DFT results

Formula	Space group	System	Method	Remark	Result
tantalum carbide (Ta2C)	P-3m1, trigonal	Ni interstitial defect (Ni_i)	PBEsol on r2SCAN geometries	not checked against measurements	solution energy of Ni relative to bulk Ni 3.41 eV
hydrogenated amorphous silicon carbonitride (SiCN:H) with 21% H (modelled as Si46N32C26H28)	-	one NO molecule, at one cell's lowest site, centred 2.16 Å from the nearest atom of the undisturbed glass, closest contact O to H 2.21 Å	r2SCAN on r2SCAN+rVV10 geometries	not checked against measurements; the glass is a bond-switching model; the search can miss sites where the gas takes an electron or reacts; for the intact gas, which may also react with the glass	solution energy (relative to the free gas, negative if bound) 0.15 eV